vdW-DF2 predicts that AlMe2Cl adsorbed on bare Ru(0001) (coverage 0.99 per nm², reacted: split into AlCH3 (on Ru), CH3 (on Ru) and Cl (on Ru), 1 Al-C and 1 Al-Cl bonds opened) (remark: the same calculation in r2SCAN+rVV10 missed its lab check; counts from the monomer, though the vapour can be largely dimers; other products may be lower) has an energy of reactive adsorption from the gas phase, negative for exothermic adsorption of -1.35 eV.